Computed values

According to B3LYP-D4/C-PCM with no outer waters, [Bi(NH2OH)(H2O)7]³⁺(aq) (dodecahedral, singlet, ligand bound by 1 O on N, protonated at amine N; ligand, in any protonation state: hydroxylamine) has a bond length from Bi to the ligand's O on N of 2.306 Å, a shortest bond length from Bi to water of 2.504 Å and a longest bond length from Bi to water of 2.625 Å.